Calculated properties

Q: What does PET-OMat-S (machine-learned potential) give for IrPtNi2GeSi3 in Pm, #6 ((1,1) superlattice)?
A: The shear modulus (VRH average) is 76.87 GPa, the VRH-averaged elastic modulus E is 200.6 GPa and the largest normal-mode wavenumber at the simulation cell's Brillouin-zone center is 400.7 cm^-1.

Task: estimate the GGA-PBE result for a 2D sheet of TaSe2 (tantalum diselenide).
Answer: density of states N(E) averaged over approximately EF ± 0.2 eV 0.801 states/eV per atom